Computed values

Compound  Symmetry  System  Theory  Remark  Result
Ag2CdS2  P21/c  -  SOGGA  -  E_f -0.17 eV/atom
Na3AlF6  I4/mmm  at a pressure of 10 GPa  DFT-PBEsol  doubtful  hole eff. mass (directional harmonic avg.) 4.679 m0